Simulation summary

uncoated MgO(100) substrate, ordered monolayer of the phosphonic acid C10H6F17O3P (R-PO(OH)2 → RPO3H* + H*, R = 1H,1H,2H,2H-perfluorodecyl, H* on a surface anion), packing density 2.84 molecules/nm², 1 per supercell | optB88-vdW on rev-vdW-DF2 geometries (remark: this kind of calculation missed its lab check; such changes were mostly too negative) | change in work function after coating, taken as the vacuum-level step with band bending neglected: 1.12 eV
amorphous Ga-Zn-O with Ga:Zn = 5:1, O atom (bonded to 2 Ga and 1 Zn; 3.95 Å from the defect) at an O vacancy (charge +2; the missing O was bonded to 3 Ga; nearest metals Ga at 1.9 Å, Ga at 2.2 Å, Ga at 2.3 Å, Ga at 3.0 Å and Ga at 3.5 Å) | r2SCAN (remark: such values missed their lab check; a learned potential made the glass) | oxygen-17 quadrupolar coupling C_Q: 4.99 MHz | quadrupole asymmetry parameter η: 0.85
α-Al2O3 in R-3c, Os on Al's site, in its lowest form at each charge | HSE06 (remark: not checked against measurements) | (+/0) CTL above the VBM: 3.51 eV | pressure dependence of the (+1/0) level above E$_V$, d(E$_T$ − E$_V$)/dP: 2 meV/GPa | pressure coefficient of the (+1/0) transition level relative to the conduction band, as depth below the CBM: 50 meV/GPa
Be substituting for Ru in amorphous Ru$_{80}$P$_{20}$, mean value over the sites sampled | RPBE on r2SCAN geometries (remark: not checked against measurements; a learned potential made the glass; some hops end in hardly any well; sites were chosen for an easy hop of the host's atom) | jump barrier into an adjacent ruthenium vacancy: 0.43 eV
amorphous In-Ga-Zn oxide (In:Ga:Zn = 4:1:1), In atom (bonded to 6 O; 3.98 Å from the defect) at an O vacancy (charge +2; the missing O was bonded to 4 In; nearest metals In at 2.2 Å, In at 2.5 Å, In at 2.5 Å, In at 2.6 Å and In at 3.1 Å) | r2SCAN (remark: not checked against measurements; a learned potential made the glass; without the cell's charged background, about 0.2 eV higher per unit of positive charge; with the core hole its sign may differ) | initial-state In 1s core-level shift (CLS) from the mean In binding energy in the defect-free film: -0.18 eV | In 1s binding energy shift in the initial-state approximation, relative to the same atom without the defect: 0.20 eV
gas-phase ion-pair formation e⁻ + CoCp(chd) → Co(chd)⁺ + Cp⁻ + e⁻, chd: 1,3-cyclohexadiene | ωB97M-V//ωB97X-D3(BJ) (remark: not checked against measurements) | thermodynamic threshold (T = 0 K): 7.94 eV
HfO2 in Pca21, Al on Hf's site, net spin 1 μB at charge 0 and 0 μB at charge -1 | DD-r2SCAN (remark: the same atoms are lower as another defect; such values missed their lab check) | reorganization energy in charge state 0, from the optimized geometry of charge state -1: 1.36 eV | S$_{HR}$ in charge state 0, from the geometry of charge state -1: 43 | effective phonon energy ħΩ in charge state 0, along the 0/-1 configuration coordinate: 27 meV | reorganization energy in charge state -1, from the optimized geometry of charge state 0: 1.55 eV | S$_{HR}$ in charge state -1, from the geometry of charge state 0: 45 | effective phonon energy ħΩ in charge state -1, along the 0/-1 configuration coordinate: 31 meV
alpha-quartz SiO2 in P3221, Ir on Si's site, charge -2, spin 1/2, about C1 symmetry, nucleus: O with 1 Si at 1.58 Å and 1 Ir at 1.98 Å, 1.98 Å from the atom with the most spin | HSE06 | isotropic ¹⁷O hyperfine constant A$_{iso}$: -7.02 MHz | uniaxial hyperfine constant b of the oxygen-17 nucleus (A∥ = a + 2b): -15.4 MHz | ¹⁷O quadrupole coupling constant: -4.18 MHz | η: 0.77 | ∫(ρ↑ − ρ↓) dV over the atom's Voronoi cell: 0.087 electrons | local s-channel spin population (PAW-sphere projection): 0.001 electrons
AlTiN$_2$ in I4$_1$/amd, no. 141, Ir diffusion via vacancies, ordered-alloy cell, substitutional defect at N as a complex with a N monovacancy | PBEsol on r2SCAN geometries (remark: the same calculation in r2SCAN missed its lab check) | diffusion activation energy at constant vacancy concentration: 2.37 eV
bare Ru(0001), C atom (bonded to H, 2 C and Co; C-C 1.46 Å, C-Co 2.11 Å) of intact adsorbed CoCp2, coverage 0.99 per nm² | r2SCAN ΔSCF on r2SCAN+rVV10 geometries (remark: its lab check passed, but had no case like this; may be in another magnetic state) | C 1s core-level binding energy relative to E$_F$ (calibrated against one experimental peak): 284.76 eV
exchange reaction RhF$_6$(g) + SiCl$_4$(g) → RhClF$_5$(g) + SiCl$_3$F(g) | ωB97X-D3(BJ) | S(products) − S(reactants) at 298 K and 1 bar: 39.7 J/(mol K) | ΔZPVE from reactants to products: -2.6 kJ/mol
amorphous In-Zn-O with In:Zn = 5:1, O atom (of a hydroxyl; neighbours Zn at 2.07 Å (which has 4 O), In at 2.14 Å (5 O); H at 0.994 Å; 0.99 Å from the defect) at interstitial H (charge -1; as a hydroxyl; nearest metals Zn at 2.5 Å, In at 2.6 Å, In at 2.9 Å, In at 2.9 Å and In at 3.0 Å) | r2SCAN (remark: such values missed their lab check; a learned potential made the glass; it may ionize in a larger cell; metals trap two of the electrons, and in HSE06 such forms are almost never as stable as charge +1) | oxygen-17 quadrupolar coupling C_Q: 5.91 MHz | quadrupole asymmetry parameter η: 0.72
aluminum nitride, Si atom occupying a N lattice site, defect conc. 1E20/cm3, q = +1, 2 unpaired e⁻, directional avg., excl. free-carrier scattering | r2SCAN + T-matrix and Boltzmann transport (remark: this method missed its lab check on dopants that give free carriers; the defect's scattering is probably a little low; leaves out scattering by the defect's spin or reorientation) | k$_L$ (T = 300 K, boundary scattering length 20 nm): 24.4 W/m-K | k$_L$ (T = 300 K, boundary scattering length 100 nm): 43.5 W/m-K | k$_L$ (T = 300 K, boundary scattering length 1000 nm): 61.0 W/m-K
reaction Co(acac)2(g) + Si2H6(g) → Co(s) + 2 SiH3OC(CH3)(CHC(CH3)(O))(g), acac: acetylacetonate | ωB97M(2) with measured sublimation enthalpies (remark: the same calculation in ωB97M-V missed its lab check) | reaction enthalpy at 298 K: -0.79 eV
β-ZrF$_4$($\bar{1}$11) slab, reaction Zr(C2H5)2* + F* + C2H6(g) → Zr(C2H5)3* + HF(g) at a top Zr atom (originally bonded to 6 F), lateral cell area of 1.80 nm² | rev-vdW-DF2//r2SCAN+rVV10 (remark: not checked against measurements) | ligand uptake energy (negative = exothermic): 3.00 eV
carbon in Fd$\bar{3}$m, no. 227, substitutional Li dopant, charge +1, spin 1, about C3v symmetry, nucleus: C with 4 C at 1.54 to 1.55 Å, 2.36 Å from the atom with the most spin, mean of 3 alike | HSE06 (remark: may be spin-contaminated) | smallest-magnitude principal value of the ¹³C hyperfine tensor: 11.2 MHz | A(¹³C) principal value (second largest in magnitude): 11.3 MHz | principal ¹³C hyperfine coupling constant of largest magnitude: 19.9 MHz | core polarisation term of the ¹³C isotropic HFCC: -2.69 MHz
unterminated a-InGaZnO$_4$ slab, etch step (*Br)(*OH)GaBr2 → the surface without it + GaBr3(g) (GaBr3 leaving; once the site has reacted with 3 HBr), at the gallium atom that originally has one 1.93 Å Ga-O bond and 2.28, 2.28 and 2.39 Å Ga-Br bonds, losing the 1.93 Å bond, 1.16 nm² per cell | HSE06-D3(BJ)//r2SCAN+rVV10 (remark: it's only for a move to another site; one patch of a glass that a learned potential made; the saddle may be that of another motion) | theoretical E$_g$ of the thin slab at the TS, surface states included: 2.96 eV
wet-etch step in which H$_3$PO$_4$ in water breaks the In-N bond of the InN cluster model In(OH)$_2$(H$_2$O)-NHIn(OH)$_2$(H$_2$O), microsolvated by 3 extra waters, 1 mol/L etchant, metal binds the entering ligand first | LC-ωPBE-D3(BJ)/SMD//B3LYP-D4 (remark: this method missed its lab check; the change with temperature is unreliable; the metal has fewer neighbors than in many solids, so may react far more easily than its film; the metal may hold too few waters; ωB97M-V's barriers on metals are below measured ones; forms with a further bridge, which can be much lower, were left out) | log10 k (Eyring, per bond, k in s⁻¹, 80 °C, 1 M etchant): 0.9
SiHI2 adsorbed on Si-terminated TaSi2(10-12) precovered with 9.2 Cl per nm², 1.53 nm² cell | r2SCAN+rVV10//rev-vdW-DF2 (remark: the same calculation in rev-vdW-DF2 missed its lab check on clean surfaces; the surface itself rearranges; the layer rearranges into a higher form than its reference, and a lower one may exist; the layer has a lower arrangement that the search missed; may include a further rebuilding of the surface; the layer is metastable) | ΔE$_f$ (vs. HI(g), SiH$_4$(g), H$_2$(g)): -0.83 eV
non-crystalline In–Ga–Zn oxide with [In]:[Ga]:[Zn] = 2:1:1, Ga atom (bonded to 5 O; 3.97 Å from the defect) at an O vacancy with one H 3.4 Å away (charge -1; as H on metal; the missing O was bonded to 3 In and 1 Zn; the metals nearest to the vacant site are Ga at 1.6 Å, In at 1.7 Å, In at 2.4 Å, Zn at 3.0 Å and In at 3.6 Å) | HSE06 on r2SCAN geometries (remark: such values missed their lab check; a learned potential made the glass; metals trap two of the electrons, and in HSE06 such forms are almost never as stable as charge +1; the sign means little, as η is near 1) | NQCC C_Q for Ga-71: 9.7 MHz
ordered In$_{0.5}$Al$_{0.5}$P in P$\bar{4}$m2, no. 115, C atom occupying an Al lattice site | HSE06 (remark: this method missed its lab check) | highest stable charge state: 1 e | lowest stable net charge: -1 e
cyclo[C(CH$_2$O)CHCHCHCH]_ads → cyclo[C(CH$_2$)CHCHCHCH]_ads + O_ads at the platinum (111) surface | harmonic transition-state theory on RPBE//rev-vdW-DF2 | log10 of the forward rate constant in s⁻¹ at 200 °C: 3.5 | log10 of the forward rate constant in s⁻¹ at 300 °C: 5.3 | log10 of the forward rate constant in s⁻¹ at 400 °C: 6.5 | log10 of the reverse rate constant in s⁻¹ at 300 °C, per site at unit coverages: 2.2
non-crystalline In–Ga–Zn oxide with [In]:[Ga]:[Zn] = 1:3:6, Zn atom (bonded to 4 O at 1.92 to 1.99 Å), quenched structure 5, no defects | r2SCAN with semicore states (remark: such values missed their lab check; a learned potential made the glass) | ⁶⁷Zn quadrupole coupling constant (C_Q): -18.7 MHz
the aqueous cleavage of the Si-N bond of Si(NHSiH3)(NH2)2-NH2 (a cluster model of silicon nitride) by HF, 3 further explicit waters, etchant at 1 mol/L, associative path | ωB97M-V/SMD//B3LYP-D4 (remark: this method missed its lab check; ωB97M-V's Si-N barriers are far below those from measured etch rates) | Gibbs energy of activation at 25 °C taken as the largest increase from the reactants or any preceding minimum on or off the reaction path: 19.5 kJ/mol | log10 k (Eyring, per bond, k in s⁻¹, 25 °C, 1 M etchant): 9.4
pristine iridium (111) substrate, surface Ir atom (bonded to 9 Ir, and to Ru of the adsorbate; level with the adsorbate-free surface's top heavy atom; one of 3 alike) beside intact adsorbed RuCp2, at a coverage of 0.98/nm² | PBEsol ΔSCF on r2SCAN+rVV10 geometries (remark: its lab check passed, but had no case like this; partly dissociated, with a bond stretched by over 18%; at best metastable, as a reacted form is lower) | Ir 4f7/2 core-level binding energy relative to E$_F$ (calibrated against one experimental peak): 60.49 eV | Ir 4f7/2 binding energy shift relative to the substrate peak: -0.32 eV
the reaction Co(iPr-dad)2* → Co(CH3CH(CH3)NCHCNCH(CH3)CH3)(iPr-dad)* + H* on Co/Si-terminated CoSi2(110), iPr-dad: 1,4-diisopropyl-1,4-diazabutadiene | r2SCAN+rVV10//rev-vdW-DF2 (remark: the same calculation in rev-vdW-DF2 missed its lab check) | E$_a$ from the adsorbed reactant: 0.88 eV | TS energy vs. gas-phase reactant: -0.86 eV
association complex formed by TaH(CH$_3$)$_2$Cl$_2$ and AlH$_3$ in the gas phase before they exchange ligands to yield TaH$_2$(CH$_3$)Cl$_2$ and AlH$_2$(CH$_3$), 2S+1 = 1 | ωB97X-D3(BJ) | Ta-C bond length (bond that breaks during the reaction): 2.16 Å | bond order (Mayer) of the Ta–C bond broken on going from reactants to products: 1.11 | Al-H bond length (bond that breaks during the reaction): 1.69 Å | bond order (Mayer) of the Al–H bond broken on going from reactants to products: 0.45 | separation of the tantalum and hydrogen atoms between which the reaction forms a bond: 1.94 Å | Ta-H MBO (bond formed on reaction): 0.47
gaseous Rh(C4H6), name: (butadiene)rhodium | binary-encounter-Bethe (BEB) theory on G0W0 levels//ωB97X-D3(BJ) (remark: not checked against measurements) | ionization rate constant K$_{iz}$ for Maxwellian electrons at T$_e$ = 2 eV: 2e-15 m³/s | ionization rate constant K$_{iz}$ for Maxwellian electrons at T$_e$ = 3 eV: 9.8e-15 m³/s | ionization rate constant K$_{iz}$ for Maxwellian electrons at T$_e$ = 5 eV: 4.3e-14 m³/s | ionization rate constant K$_{iz}$ for Maxwellian electrons at T$_e$ = 10 eV: 1.7e-13 m³/s
bare Ni(111), ordered monolayer of the phosphonic acid C18H39O3P (R-PO(OH)2 → RPO3* + H2, R = octadecyl), 3.85 molecules per nm², 1 per cell | BEEF-vdW on rev-vdW-DF2 geometries (remark: this kind of calculation missed its lab check; such changes were mostly too negative) | work function shift relative to the uncoated surface: -0.45 eV
coherently strained Si$_{0.5}$Ge$_{0.5}$ on (001) silicon, Si atom (bonded to 3 Si at 2.35 to 2.39 Å; 2.1 Å from the defect's centre; 0.7 Å into the Si0.5Ge0.5 from the interface) at a Si vacancy (charge -1; spin moment 1 μB; 2.1 Å into the Si0.5Ge0.5 from the interface) in a stack | PBEsol ΔSCF on HSE06 geometries (remark: atoms' shifts narrowly missed their lab check; one small model of the interface; includes a move of the unpaired electrons, which photoemission may not show; the frozen core made Si's shifts 12% too large in test molecules) | final-state contribution to the Si 2p binding-energy shift relative to the mean line inside defect-free Si$_{0.5}$Ge$_{0.5}$: -0.35 eV
amorphous In-Ga-O with In:Ga = 2:1, H atom (of a hydroxyl; nearest O at 1.014 and 1.52 Å; its O has Ga at 1.86 Å (which has 5 O), Ga at 1.96 Å (6 O)) at an O vacancy holding two H (charge +2; as one H on metal and a hydroxyl; the missing O was bonded to 1 In and 2 Ga; nearest metals Ga at 1.8 Å, Ga at 2.0 Å, In at 2.6 Å, In at 3.3 Å and In at 3.3 Å) | HSE06 on r2SCAN geometries (remark: such values missed their lab check, which had only other elements; a learned potential made the glass; includes a lasting rearrangement of the glass) | C_Q(²H): 0.157 MHz | quadrupole asymmetry parameter η: 0.17
Si-terminated C49-TiSi$_2$(021) with one Ti atom 4.2 Å below the surface replaced by Ag, a < c < b axis convention | BEEF-vdW on rescaled rev-vdW-DF2 geometries (remark: the same calculation in rev-vdW-DF2 missed its lab check on pure metals; the real surface would probably be partly covered by its own adatoms) | ΔE$_{sub}$ (Ag from Ag(s), Ti to Ti(s)): 4.48 eV | segregation energy relative to the equivalent site 4.5 Å below the surface (negative if this site is favored): 0.10 eV